LaMg₂In₂ in P4/nmm / r2SCAN / nearest neighbours (Mg–In): 2.70 Å / nearest neighbours (La–Mg): 3.54 Å
CoRh₂Ga₃ in P4/mmm / r2SCAN / volume: 13 Å³ per atom
Sr3Mg4Ge4 in Immm / r2SCAN / electrons per atom (filled shells, Ge 4s): 1.7 / band centre from the Fermi level (filled shells, Ge 4s): -8.54 eV / electrons per atom (filled shells, Ge 4p): 4.2 / band centre from the Fermi level (filled shells, Ge 4p): -2.25 eV
CeInTe₂ in R3̄m / r2SCAN+rVV10 / electrons per atom (filled shells, Te 5s): 1.7 / band centre from the valence band top (filled shells, Te 5s): -11.19 eV / electrons per atom (filled shells, Te 5p): 4.4 / band centre from the valence band top (filled shells, Te 5p): -2.75 eV
Cs₂NpSe₃ in C2/m / r2SCAN+rVV10 / volume: 36 Å³ per atom
RbNa₇Co₂O₆ in C2/m / r2SCAN / formation energy: -1.4 eV per atom
LuFe₂O₄ in C2/m / r2SCAN+U / largest spin moment within a sphere: 3.63 μB
C₆H₁₀EuN₃O₁₁P₂ in C2/c / r2SCAN+rVV10 / shear modulus: 14.6 GPa / Young's modulus: 37.9 GPa / Poisson ratio: 0.30 / density: 2.48 g/cm³ / hydrostatic bulk modulus: 30.5 GPa / universal anisotropy index: 3.9
Li₄RhHfO₆ in C2 / r2SCAN / other spins edge below the valence band top: 0.21 eV / other spins edge above the conduction band bottom: 2.11 eV
Ni₃Cu in Imm2 / r2SCAN / magnetic moment: 0.5 μB per atom
Ir5ZnAl4 in P4/mmm, 193Ir Mössbauer spectrum / r2SCAN / mean isomer shift against Ir metal: -0.60 mm/s
NbMoGe in Pnma / r2SCAN / plasma frequency: 3.65 eV / rms Fermi velocity: 3.52 ×10⁵ m/s / resistivity times mean free path: 14.1 ×10⁻¹⁶ Ω m² / lowest plasma frequency: 3.09 eV / highest plasma frequency: 4.34 eV / resistivity times mean free path along best axis: 10.7 ×10⁻¹⁶ Ω m²